{"formula": "Ga2Al2N2AsP", "sg": "P2", "case": "Si substituting for P, 1 in 4", "xc": "r²SCAN", "cell parameter a [Å]": 5.091, "b-axis lattice constant [Å]": 4.944, "c-axis length [Å]": 4.974, "average nearest-neighbor distance at the 4-coordinate dopant site [Å]": 2.361, "relative change in volume per atom [%]": 0.415}